Calculated properties

r²SCAN run on IrMoP (space group Pnma, no. 62) finished: nearest neighbours (Ir–P) = 2.26 Å, nearest neighbours (Mo–P) = 2.30 Å
r²SCAN run on Ga2AuMg8 (space group C2/m, no. 12) finished: nearest neighbours (Mg–Au) = 2.75 Å, nearest neighbours (Mg–Ga) = 2.78 Å